{"compound": "bixbyite In2O3", "system": "F–Zn complex (FO–ZnIn), charge +1, spin 1/2, on the In site with 6 O at a mean 2.19 Å, about C1 symmetry, nucleus: In with 6 O at 2.12 to 2.39 Å, 4.78 Å from the atom with the most spin", "method": "HSE", "remark": "the isotropic part lacks core polarization", "A(¹¹⁵In) principal value (smallest in magnitude) [MHz]": -161, "intermediate-magnitude principal value of the ¹¹⁵In hyperfine tensor [MHz]": -166, "principal ¹¹⁵In hyperfine coupling constant of largest magnitude [MHz]": -167}